DFT results

In2Ti (Cmmm) by DFT (r2SCAN) → a-axis lattice constant 4.261 Å, lattice parameter b 13.12 Å, lattice parameter c 4.342 Å, mass density 7.592 g/cc, mean nearest-neighbour (NN) spacing 2.945 Å, minimum interatomic distance 2.881 Å
(10-10) Al2Pt2MgCa surface (P-3m1), slab thickness = 7.6 Å by DFT (r2SCAN) → E_surf 1.61 J/m2
ordered CdS0.5Te0.5 (R3m) by DFT (r2SCAN) → average volume per atom 30.1 A^3/atom
CrSCl (Pmmn) by r2SCAN+rVV10 → magnetic moment 1.00 μB per atom
Al2CuNi3Hf2 (P3m1), Fe_Ni defect (next to 3 Al, 1 Cu, 4 Hf and 3 Ni), dopant: Fe, 16.7% by DFT-PBEsol → density of electronic states g(E) within roughly 0.4 eV on either side of the Fermi level 0.622 states/eV per atom
Ru3Rh2CoAl6 (Immm) by DFT (r2SCAN) → average volume per atom 12.9 A^3/atom
(100) Mn2HoSi2 surface (I4/mmm), slab thickness = 3.8 Å by SevenNet-l3i5 (machine-learned potential) → E_surf 2.14 J/m2
(11-20) LaCsTe2 surface (R3m), slab thickness = 4.7 Å by HISS → CBM depth below vacuum 2.27 eV
(001) Ni4SrP2 surface (P4_2/mnm), slab thickness = 7.0 Å by vdW-DF-cx → density of electronic states g(E) within roughly 0.2 eV on either side of the Fermi level 0.970 states/eV per atom
InAu2PdCo (P3m1), neutral V_In defect, supercell size: 30 atoms by OFR2 → density of electronic states g(E) within roughly 0.4 eV on either side of the Fermi level 0.526 states/eV per atom, near-E_F spin polarization -0.09 %, net spin magnetic moment per cell 0.103 μ_B, largest single-site spin moment (m_max) 2.051 μ_B
(001) V2Ti2HfN5 surface (I4/mmm), slab thickness = 10.6 Å by DFT-PBEsol → E_surf 1.34 J/m2
(100) PdRb2H4 surface (P4_2/mnm), slab thickness = 5.8 Å by PET-OMAD-S (machine-learned potential) → E_surf 0.19 J/m2
(11-20) Ga2SrSi2 surface (P-3m1), slab thickness = 4.2 Å by MS-PBEl → CBM depth below vacuum 3.23 eV
MgY2N (P63/mmc) by DFT (r2SCAN) → density of electronic states g(E) within roughly 0.4 eV on either side of the Fermi level 0.823 states/eV per atom
ordered Cs0.4Li0.6I (C2/m) by r2SCAN+D3(BJ)-ATM (remark: doubtful: it includes the strain energy of another functional's geometry) → ΔH_f -1.73 eV atom⁻¹
Be4NaAs3 (R-3m), neutral V_Be defect (4-fold site), 32-atom supercell, elemental reference states by DFT-PBEsol (remark: doubtful) → defect formation energy 0.01 eV
TaMoN (P4/nmm), Ag substituting for Ta, 1 in 8 by DFT (r2SCAN) → a-axis lattice constant 3.108 Å, lattice parameter c 7.756 Å, mean distance between the dopant and its 5 nearest neighbours 2.462 Å, relative change in volume per atom 1.242 %
Cu3SmBa2O6 (P4/mmm) by DFT (r2SCAN) → magnetic moment 0.38 μB per atom
FeMn (P-6m2), Mo_Fe defect, 1 out of 18 by DFT (r2SCAN) → density of electronic states g(E) within roughly 0.4 eV on either side of the Fermi level 1.163 states/eV per atom
GaIrZr4 (P4/mcc), neutral V_Zr defect, 24-atom supercell, elemental reference states by r2SCAN+SOC (remark: doubtful: it includes the strain energy of another functional's geometry) → defect formation energy 3.03 eV
Y2Pt6P (C2/m) by PET-MAD-S 1.6 (machine-learned potential) → ΔH_f -1.06 eV atom⁻¹
NpSi2 (C2/c) by DFT (r2SCAN) → density of electronic states g(E) within roughly 0.4 eV on either side of the Fermi level 0.708 states/eV per atom, largest single-site spin moment (m_max) 3.659 μ_B
Ni3Co2Rh2Ir (Fmmm) by DFT-PBEsol → density of electronic states g(E) within roughly 0.4 eV on either side of the Fermi level 1.421 states/eV per atom, near-E_F spin polarization -27.43 %, largest single-site spin moment (m_max) 1.542 μ_B, mixing energy relative to IrRh2Ni5 and IrRh2Co5 in the I4/mmm structure -3.796 meV atom⁻¹
Ba2CaNBi (P4/mmm) by DFT (r2SCAN) → average volume per atom 30.8 A^3/atom